DFT results

DyNiSn in P-62m; DFT (r2SCAN); reflectance (λ = 450 nm) 45 %; reflectance (λ = 550 nm) 47 %; reflectance (λ = 633 nm) 57 %; reflectance (λ = 650 nm) 57 %
LaMnC in P-1; DFT (r2SCAN); computed bandgap energy 0.00 eV
YAlTiO5 in Pbam; DFT (r2SCAN); zz component of the Y electric-field-gradient tensor in its principal axis system -6.95 ×10²¹ V/m²; η of the EFG at Y 0.99; zz component of the Al electric-field-gradient tensor in its principal axis system -0.46 ×10²¹ V/m²; η of the EFG at Al 0.20; absolute value of the nuclear quadrupole coupling constant of aluminum 1.62 MHz; position of the highest-frequency peak in the aluminum NQR spectrum 0.481 MHz
HfTaMoIr in F-43m; DFT (r2SCAN); bulk modulus 238 GPa
TiVMo2O6 in R3; hybrid DFT (HSE06); computed bandgap energy 1.82 eV
LaTa2Ni9 in R-3m; DFT (r2SCAN); 5d-projected electron count per La site in the occupied bands 2.8; band center ε_5d − EF of occupied La states -2.97 eV; 4f-projected electron count per La site in the occupied bands 0.3; band center ε_4f − EF of occupied La states -1.92 eV; 5d-projected electron count per Ta site in the occupied bands 4.0; band center ε_5d − EF of occupied Ta states -3.07 eV
LaCoC in P2_1/c; DFT (r2SCAN); imaginary part of the interband dielectric function at 3 eV 14; imaginary part of the interband dielectric function at 5 eV 9.1
Ra4YMn3O12 in R-3m; r2SCAN+U; zz component of the Y electric-field-gradient tensor in its principal axis system 1.63 ×10²¹ V/m²; η of the EFG at Y 0.00